First-principles data

## corundum (Al2O3), Au atom occupying an Al lattice site, net charge +2 per defect, number density 1 x 10^20/cm^3, scattering by free charge carriers excluded
PBEsol (partly with r2SCAN force constants) + T-matrix and Boltzmann transport results
remark: the same calculation in r2SCAN missed its lab check on dopants that give free carriers; the defect's scattering is probably a little low; may not be converged in the phonon mesh
κL (⊥ c, 300 K): 23.2 W m-1 K-1
lattice thermal conductivity along the c axis at room temperature: 23.5 W m-1 K-1

## bare Cu(111) slab, RuO4 adsorbed on a full inhibitor layer of acetic acid (bound by AcOH → C2H3O2* + ½ H2; 6.7 per nm²), less one molecule per cell,, surface cell area 1.48 nm²
transition-state theory on r2SCAN+rVV10 results
remark: not checked against measurements; the inhibitors move aside, over an unknown barrier; with estimated vibrations
Arrhenius Ea for molecular desorption at 250 °C: 2.44 eV
log10 of the frequency factor for molecular desorption in s⁻¹ at 250 °C: 17.0
log10[k_des,mol (s⁻¹)] at 150 °C: -12.0
log10[k_des,mol (s⁻¹)] at 250 °C: -6.5
log10[k_des,mol (s⁻¹)] at 350 °C: -2.7

## clean p(2×2)-reconstructed Ge(100) surface with asymmetric dimers, SiHCl3 adsorbed, surface cell area 1.28 nm²
transition-state theory on HSE06-D3(BJ)//r2SCAN+rVV10 results
remark: not checked against measurements
Arrhenius Ea for molecular desorption at 250 °C: 0.57 eV
log10[k_des,mol (s⁻¹)] at 150 °C: 9.1
log10[k_des,mol (s⁻¹)] at 250 °C: 10.5
log10[k_des,mol (s⁻¹)] at 350 °C: 11.3
log10[k_des,mol (s⁻¹)] at 450 °C: 11.9

## gaseous ScMe, name: methylscandium
binary-encounter-Bethe (BEB) theory on Hartree-Fock orbitals with an ωB97M-V threshold results
remark: not checked against measurements; its ionization threshold is unsure; Hartree-Fock's electronic state may differ from DFT's; spin-contaminated
total cross section for ionization by electron impact at 50 eV: 8.28 Å²
total cross section for ionization by electron impact at 70 eV: 8.19 Å²
total cross section for ionization by electron impact at 100 eV: 7.63 Å²
total cross section for ionization by electron impact at 200 eV: 5.77 Å²
total cross section for ionization by electron impact at 500 eV: 3.29 Å²
total cross section for ionization by electron impact at 1000 eV: 1.98 Å²

## bare Ru(0001), tricarbonyl(trimethylenemethane)ruthenium adsorbed on a full inhibitor layer of acetic acid (bound by AcOH → C2H3O2* + ½ H2; 7.6 per nm²), 1.57 nm² cell, gas at 10 Pa
transition-state theory on rev-vdW-DF2//r2SCAN+rVV10 results
remark: not checked against measurements; with estimated vibrations
log10 of the equilibrium site occupancy (fraction of sites) by the intact molecule at 250 °C, neglecting reactions: -11.6

## vacancy of S in free-standing monolayer MoSSe (Janus 2H)
dielectric-dependent range-separated hybrid r2SCAN results
stable defect charge q (EF = midgap): 0.00 e
upper limit of the stable charge-state range: 1 e
minimum stable defect charge q_min: -1 e

## amorphous InGaZnO4 of low density (4.75 g/cm³), O atom (bonded to 1 In, 1 Ga and 1 Zn; 2.68 Å from the defect) at an O vacancy (charge +2; the missing O was bonded to 1 In and 2 Ga; nearest metals In at 2.0 Å, Ga at 2.7 Å, Ga at 3.0 Å, Ga at 3.2 Å and Ga at 3.7 Å)
LAK on r2SCAN geometries results
remark: such values missed their lab check; a learned potential made the glass; includes a lasting rearrangement of the glass
oxygen-17 quadrupolar coupling C_Q: 3.42 MHz

## Al(N(CH3)2)2* + TiI4* → Al(N(CH3)2)2I* + TiI3* on the Al-terminated γ-TiAl(110) surface
RPBE//rev-vdW-DF2 results
remark: may include the slab's own magnetism; an adsorbed state has a lower form, perhaps behind a barrier; the program warned about an electronic state; close to its periodic image, so may depend on the cell's size; a lower minimum lies just before the saddle; the top lies below the separated reactants or products
Ea relative to separately adsorbed reactants: -0.51 eV

## 4H-CSi, B–C defect pair (B_C–C_i), 4H polytype, charge -1, Cs symmetry, local vibrational mode: the 3rd highest of 3 found about its light atoms, in a phonon gap
r2SCAN results
mode kinetic energy fraction on the defect C: 0.32
kinetic energy fraction of the mode localized on the larger contributor of the 2 Si neighbors at 1.78 Å from the defect C: 0.12
squared amplitude of the normalised mass-weighted eigenvector on a Si atom 1.78 Å from the defect C, smaller of 2 such values: 0.11
fraction of the mode's kinetic energy on a nearby C atom: 0.09
tilt of the defect C atom's oscillation direction away from the c-axis: 57 degrees

## polar dissociation of an isolated HfF4 molecule to HfF3⁺ and F⁻ by electron impact
r2SCAN-D4//ωB97X-D3(BJ) results
remark: not checked against measurements
thermochemical threshold at 0 K: 11.66 eV

## a free-standing (-101) film of 8 cation layers cut from monoclinic (P21/c) Hf0.5Zr0.5O2, Hf and Zr in alternate planes, with 1 × (O replaced by NH) on each face per 35 Å² cell
r2SCAN+rVV10 results
remark: not checked against measurements
average Bader charge on the cations of cation plane 1, counting inwards from the surface (mean of the two sides): 2.55 e
average Bader charge on the cations of cation plane 2, counting inwards from the surface (mean of the two sides): 2.66 e
average Bader charge on the cations of cation plane 3, counting inwards from the surface (mean of the two sides): 2.66 e
average Bader charge on the cations of cation plane 4, counting inwards from the surface (mean of the two sides): 2.67 e

## Al3Sc (space group Pm-3m), free-standing [100] nanowire (d = 1.3 nm), 32 atoms per unit cell, composition Al24Sc8, T = 300 K, transport along the wire axis
PBEsol on rescaled r2SCAN geometries results
remark: not checked against measurements
ballistic electrical conductance for a chemical potential shift of -0.2 eV: 8.26 G₀
ballistic electrical conductance for a chemical potential shift of -0.1 eV: 7.95 G₀
ballistic electrical conductance for a chemical potential shift of +0.1 eV: 6.93 G₀
ballistic electrical conductance for a chemical potential shift of +0.2 eV: 7.10 G₀

## Heusler Ag2InSc, r2SCAN lattice parameters and atomic positions
PBEsol results
Sharvin conductance per unit area through the (001) plane: 0.488 ×10¹⁵ S/m²
Sharvin conductance per unit area through the (110) plane: 0.493 ×10¹⁵ S/m²
Sharvin conductance per unit area through the (111) plane: 0.527 ×10¹⁵ S/m²

## (101)-oriented α-cristobalite SiO2 with a single-silanol surface concentration of 4.9 × 10¹⁴ cm⁻², C atom (in C9H17HfN2; bonded to 3 H and N; one of 4 alike) of the adsorbed product of the step O-H* + HfCp(NMe2)3 → O-Hf(C5H5)(NMe2)2* + HNMe2, 0.61 nm⁻² coverage
r2SCAN on r2SCAN+rVV10 geometries results
remark: the product may have lower forms
ground-state partial charge on C from Bader analysis: 0.46 e
Bader charge of C with the core hole (hole charge included): -0.71 e
adsorbate Bader electron gain in the core-hole state (overstates charge transfer): 0.08
range of initial-state C 1s core-level shifts among like atoms (max − min): 0.14 eV

## two-atom system of uncharged Ge and Kr in free space, lowest state found, head-on (180° c.m. scattering), c.m. energies
scalar-relativistic Hartree-Fock results
remark: not checked against measurements
distance of closest approach at 1000 eV: 0.610 Å
distance of closest approach at 3000 eV: 0.4235 Å

## the aqueous conversion of [Hf(C6H6O7)(H2O)5]²⁺ (dodecahedral, singlet, ligand bound by 1 alcohol OH and 2 carboxyl O, protonated at carboxyl O and coordinated alcohol O) to [Hf(C6H6O7)(H2O)5]²⁺ (square antiprismatic, singlet, ligand bound by 1 alcohol O and 2 carboxyl O, protonated at carboxyl O ×2), ligand, in any protonation state: citrate
ωB97M-V/SMD//B3LYP-D4 with no outer waters results
remark: not checked against measurements
standard Gibbs free energy change at 25 °C: -2.7 kJ mol⁻¹